{"compound": "A15-type V3Ge", "system": "lanthanum incorporated on the vanadium sublattice, site fraction 1/24", "method": "PBEsol", "DOS near EF (about ±0.4 eV) [states/eV per atom]": 1.136}
{"compound": "hexagonal TaC (tantalum monocarbide)", "space_group": "No. 194", "system": "neutral carbon self-interstitial, 36-atom supercell", "method": "PBEsol", "DOS near EF (about ±0.4 eV) [states/eV per atom]": 0.404}
{"compound": "SrAu2In", "space_group": "R-3m", "system": "Pb substituting for In, 1 in 8", "method": "PBEsol", "DOS near EF (about ±0.4 eV) [states/eV per atom]": 0.454}
{"compound": "cubic MnAl (manganese aluminum)", "space_group": "No. 221", "method": "HSE06", "DOS near EF (about ±0.4 eV) [states/eV per atom]": 0.331, "electron spin polarization in an energy window around EF [%]": -55.62, "largest single-site spin moment (m_max) [μ_B]": 3.915, "measured": "MnAl (τ, P4/mmm): ordered moment 1.94 μB (for Mn)"}
{"compound": "orthorhombic Ga4N2PSb", "space_group": "No. 25", "system": "neutral gallium-on-antimony antisite, 32-atom supercell", "method": "r2SCAN+SOC", "DOS near EF (about ±0.4 eV) [states/eV per atom]": 0.121}
{"compound": "hexagonal Hf5Ge3N", "space_group": "No. 193", "system": "neutral germanium vacancy, 36-atom supercell", "method": "r2SCAN+SOC", "DOS near EF (about ±0.4 eV) [states/eV per atom]": 0.438}
{"compound": "Y2CS", "space_group": "R-3m", "system": "neutral S vacancy, 28-atom cell", "method": "PBEsol", "DOS near EF (about ±0.4 eV) [states/eV per atom]": 0.214}
{"compound": "VMo6", "space_group": "R-3m", "system": "neutral V-on-Mo antisite (next to 8 Mo), 28-atom cell", "method": "r2SCAN-L", "DOS near EF (about ±0.4 eV) [states/eV per atom]": 0.566}
{"compound": "trigonal Ir2ScBa3O9", "space_group": "No. 164", "method": "PBEsol", "DOS near EF (about ±0.4 eV) [states/eV per atom]": 0.452, "electron spin polarization in an energy window around EF [%]": -20.07, "largest single-site spin moment (m_max) [μ_B]": 0.816}
{"compound": "tetragonal Al4InAu3Ca2", "space_group": "No. 115", "method": "r2SCAN+SOC", "DOS near EF (about ±0.4 eV) [states/eV per atom]": 0.378}
{"compound": "Ba2Ir2SnSi", "space_group": "P4mm", "system": "neutral Ba vacancy (next to 4 Ir and 4 Sn), 24-atom cell", "method": "PBEsol", "DOS near EF (about ±0.4 eV) [states/eV per atom]": 0.549}
{"compound": "tetragonal CoCaO", "space_group": "No. 131", "method": "PBEsol", "DOS near EF (about ±0.4 eV) [states/eV per atom]": 0.491, "electron spin polarization in an energy window around EF [%]": -84.11, "largest single-site spin moment (m_max) [μ_B]": 1.097}
{"compound": "monoclinic Pd5Mn2Mg", "space_group": "No. 12", "method": "HSE06", "DOS near EF (about ±0.4 eV) [states/eV per atom]": 0.215, "largest single-site spin moment (m_max) [μ_B]": 4.430}
{"compound": "monoclinic Ni3ZrGe2Si2", "space_group": "No. 6", "system": "neutral silicon-on-germanium antisite (6-fold site), 32-atom supercell", "method": "r2SCAN", "DOS near EF (about ±0.4 eV) [states/eV per atom]": 0.399}
{"compound": "trigonal Mo2Nb2S3Se5", "space_group": "No. 156", "system": "arsenic incorporated on the selenium sublattice (site 2 of 5), site fraction 1/15", "method": "HSE06", "DOS near EF (about ±0.4 eV) [states/eV per atom]": 0.476}
{"compound": "Hf4BN2", "space_group": "Cmcm", "system": "P substituting for N, 1 in 12", "method": "HSE06", "DOS near EF (about ±0.4 eV) [states/eV per atom]": 0.271}
{"compound": "rhombohedral Cu3NiMg2", "space_group": "No. 166", "system": "aluminum incorporated on the magnesium sublattice, site fraction 1/8", "method": "vdW-DF3-opt2", "DOS near EF (about ±0.4 eV) [states/eV per atom]": 0.386}
{"compound": "CaCrNiAs2", "space_group": "I-4m2", "method": "PBEsol", "DOS near EF (about ±0.4 eV) [states/eV per atom]": 0.608, "electron spin polarization in an energy window around EF [%]": 15.45, "largest single-site spin moment (m_max) [μ_B]": 1.858}
{"compound": "In3Te4", "space_group": "R-3m", "system": "Br substituting for Te (3-fold site), 1 in 16", "method": "mBEEF", "remark": "doubtful", "DOS near EF (about ±0.4 eV) [states/eV per atom]": 0.234}
{"compound": "CsCl-type PdYb", "system": "neutral ytterbium vacancy, 32-atom supercell", "method": "PBEsol", "remark": "doubtful: the average over energy may be far from the value at the Fermi level itself, and can even change the other way", "DOS near EF (about ±0.4 eV) [states/eV per atom]": 8.210}
{"compound": "monoclinic WTa3S7Se", "space_group": "No. 8", "system": "nitrogen incorporated on the sulfur sublattice (site 6 of 7), site fraction 1/21", "method": "HSE06", "DOS near EF (about ±0.4 eV) [states/eV per atom]": 0.345}
{"compound": "orthorhombic Sn3SiGe", "space_group": "No. 74", "method": "r2SCAN", "DOS near EF (about ±0.4 eV) [states/eV per atom]": 0.088, "Hill shear modulus [GPa]": 32.94, "aggregate Young's modulus Y (VRH) [GPa]": 82.08, "E_mix (ref. Sn3Si2 and Sn3Ge2, both Imma) [meV/atom]": 3.822, "ν (Hill average)": 0.246, "HV (empirical estimate) [GPa]": 4.974}
{"compound": "IrRh2NiAl4", "space_group": "R-3m", "system": "neutral Ir vacancy, 32-atom cell", "method": "PBEsol", "DOS near EF (about ±0.4 eV) [states/eV per atom]": 0.422}
{"compound": "Sr3SbO6", "space_group": "R-3", "system": "Ba substituting for Sr (site 1 of 2), 1 in 12", "method": "HSEsol", "remark": "doubtful: the average over energy may be far from the value at the Fermi level itself, and can even change the other way", "DOS near EF (about ±0.4 eV) [states/eV per atom]": 0.528}